Simulation summary

Calculations on a surface Ta atom (bonded to 3 N, and to Cl and Mo of the adsorbate; 0.1 Å above the adsorbate-free surface's top heavy atom) beside reacted MoCl5 (split into Cl2Mo (on Ta) and 3 × Cl (on Ta)) on bare θ-TaN(0001), ending in Ta (adsorbed at a surface density of 1.12 × 10¹⁴ per cm²) with r²SCAN on r²SCAN+rVV10 geometries (remark: the surface is metastable, as it has a lower form; other products may be lower) yield a net Bader charge of the tantalum atom in the ground state of 1.08 e and a q_Bader(Ta) with the core hole (hole charge included) of 0.43 e.